First-principles data

According to RPBE//rev-vdW-DF2, the reaction HCOOH* → CHOH* + O* on Ru(0001) precovered with 2.9 TMM per nm² (1.02 nm² cell, tmm: trimethylenemethane) (remark: the barrier may be too high, as the path starts above the reactants' lowest state) has an energy of the transition state relative to the gas-phase reactant of 2.10 eV and an energy of the transition state less that on the clean surface, both relative to the gas of 1.38 eV.

At the RPBE//rev-vdW-DF2 level, transfer of an H atom from adsorbed Mo((CH3)3CN)2(N(CH3)2)2 to the Mo(321) surface, giving Mo(CH3C(CH2)(CH3)N)((CH3)3CN)(N(CH3)2)2* + H*, with 16.2 B atoms per nm² already adsorbed (simulation cell of 1.67 nm² in the surface plane) (remark: the barrier may be far too high, as the path may not begin at the reactant's lowest pose) shows an energy of the transition state relative to the gas-phase reactant of 0.56 eV.

At the rev-vdW-DF2 level, the reaction IrCp(CO)2* → Ir(CO)2* + (Cp)* on Ir(111) precovered with 3.7 NH per nm² (simulation cell of 1.61 nm² in the surface plane) (remark: this method missed its lab check on clean surfaces' barriers; the layer has a lower arrangement that the search missed; the search may have missed a lower arrangement of the layer) shows an energy of the transition state relative to the gas-phase reactant of -2.47 eV and an energy of the transition state less that on the clean surface, both relative to the gas of 0.68 eV.

According to r2SCAN+rVV10//rev-vdW-DF2, Al(CH3)3* dissociation to Al(CH3)2* and CH3* on the Al-terminated RuAl(100) surface at a precoverage of 14.9 F nm⁻² (simulation cell of 1.07 nm² in the surface plane) (remark: the same calculation in rev-vdW-DF2 missed its lab check on clean surfaces' barriers; the surface itself rearranges; any barrier to entering the layer is left out) has an energy of the transition state relative to the gas-phase reactant of -0.37 eV.

According to rev-vdW-DF2, H2(ad) → 2 H(ad) on the hfac-precovered Rh(211) surface, 2.2 hfac per nm² (1.78 nm² cell, hfac: hexafluoroacetylacetonate) (remark: this method missed its lab check on clean surfaces' barriers; the search may have missed a lower arrangement of the layer; any barrier to entering the layer is left out) has an energy of the transition state relative to the gas-phase reactant of -0.30 eV.

At the RPBE//rev-vdW-DF2 level, W(CH3)6(a) → W(CH2)(CH3)5(a) + H(a) on Si-terminated t-WSi2(112) predosed to a coverage of 6.4 Cl atoms/nm² (simulation cell of 1.24 nm² in the surface plane) (remark: the layer has a lower arrangement that the search missed; the surface itself rearranges; the layer rearranges into a higher form than its reference, and a lower one may exist; may include a further rebuilding of the surface; only an estimate, as no saddle converged) shows an energy of the transition state relative to the gas-phase reactant of 2.54 eV.